Mn0.25V0.75O2 (#51), disordered solid solution by r2SCAN+U => volume 9.7 Å³/atom
Ca5Bi3O12 (#189) by r2SCAN meta-GGA => volume 13.8 Å³/atom